1. AuH4WNS4 in I-4: r²SCAN+rVV10 (remark: doubtful: it includes the strain energy of another functional's geometry) formation energy -0.44 eV/atom
2. Al₄MgSr in P6/mmm, No. 191, ε_[112̄0] = -1%, uniaxial: SCAN (remark: doubtful: the k-mesh, or the interpolation on it, may be too coarse) energy relative to the unstrained cell -0.189 meV/atom, uniaxial stress, positive in tension -0.220 GPa
3. Lu₂S₂Te in Immm, No. 71: LC-ωPBE calculated smallest direct gap 7.519 eV
4. Al₃Cu₂Pd in P4/mmm, No. 123: SevenNet-l3i5 (machine-learned potential) shear modulus (Hill average) 14.01 GPa, Young's modulus (Hill average) 40.48 GPa, elastic constant C11 122.1 GPa, elastic constant C12 121.2 GPa, elastic constant C13 123.2 GPa, elastic constant C33 131.8 GPa